Calculated properties

- HgAgAsS3 (space group Cc): r2SCAN meta-GGA strongest infrared line 300 cm-1, strongest infrared line's intensity 243 km/mol, total infrared intensity 1464 km/mol, highest polar longitudinal frequency 372 cm-1
- Zr4O5N2 (space group I4cm): r2SCAN meta-GGA strongest infrared line 369 cm-1, strongest infrared line's intensity 2783 km/mol, total infrared intensity 16409 km/mol, highest polar longitudinal frequency 749 cm-1